First-principles data

- amorphous SiO2 surface bearing 4.1 OH groups per nm², reaction O-H* + Hf(OtBu)4 → O-Hf(OtBu)3* + tBuOH (Hf(OtBu)4 = tetrakis(tert-butoxo)hafnium) at a full inhibitor layer of bis(dimethylamino)dimethylsilane (bound by SiMe2(NMe2)2 + H* → SiC4H12N* + C2H7N; 2.1 per nm²), 1.45 nm² supercell: r2SCAN+rVV10 (remark: not checked against measurements; one patch of a glass that a learned potential made; the slab has a lower form) E_TS relative to the separated reactants 0.63 eV, energy of the adsorbed products relative to the separated reactants -0.11 eV, ΔE_r for non-interacting reactants going to non-interacting products 0.12 eV